Calculated properties

At the r2SCAN meta-GGA level, a (106)-oriented surface of Mg5Rh2Pt4Sn in P4/mmm shows a H2S adsorption energy ΔE_ads in the molecular state from r2SCAN of -0.76 eV. According to r²SCAN+U, Sr4MgV3O13 in P2_1/m has a net magnetization of 0.0 Bohr magnetons per atom.